Computed values

formula & symmetry & system & functional & remark & energy of formation [eV/atom] \\
\hline
Nb3Ru5Ni4 & Pmmm & - & MACE-MPA-0 (machine-learned potential) & - & -0.20 \\
ordered BiSn$_{0.5}$Ge$_{0.5}$SbTe$_{4}$ & Pm, monoclinic & - & rev-vdW-DF2 & - & -0.18 \\
RbGeBiI6 & P312 & - & r²SCAN & - & -0.87 \\
BiScSb$_{2}$S$_{3}$Te$_{3}$ & Pm, monoclinic & - & r2SCAN+D3(BJ) & - & -0.63 \\
ordered SnS$_{0.25}$Se$_{0.25}$Te$_{0.5}$ & C2/m, monoclinic & - & optB86b-vdW & doubtful: it includes the strain energy of another functional's geometry & -0.42 \\
hafnium selenide (HfSe$_{2}$) & Pnma, orthorhombic & - & RPA@r2SCAN & - & -1.26 \\
magnesium tin phosphide (MgSn$_{2}$P$_{2}$) & Cmc2$_{1}$, orthorhombic & - & GGA-PBEsol & - & -0.19 \\
ordered Ge$_{0.25}$Sn$_{0.75}$Te$_{0.25}$Se$_{0.75}$ & Immm, orthorhombic & - & PET-OMAD-S (machine-learned potential) & - & -0.34 \\
scandium rhodium cobalt germanide (ScRh$_{3}$Co$_{3}$Ge$_{4}$) & P-6m2, hexagonal & - & GGA-PBE & - & -0.48 \\
SbIn$_{3}$S$_{6}$ & P2$_{1}$/m, monoclinic & - & r²SCAN & - & -0.62 \\
Pd4Ag2Hg & Immm & - & HSE & - & -0.19 \\
Ti2Cu3Ru & Cmmm & - & r²SCAN & - & -0.17 \\
intermetallic CaMgSn$_{2}$Al & I-4m2, tetragonal & - & r²SCAN & - & -0.29 \\
ordered In$_{0.25}$Ga$_{0.75}$P$_{0.75}$Sb$_{0.25}$ & P3m1, trigonal & - & LDA & doubtful: it includes the strain energy of another functional's geometry & -0.22 \\
SrRu2Sn2 & I4/mmm & - & HSE & doubtful: it includes the strain energy of another functional's geometry & -0.30 \\
NiGeO$_{3}$ & R32, rhombohedral & R32-ordered, unlike-pair fraction 88% & r²SCAN & not the ground state & -1.50 \\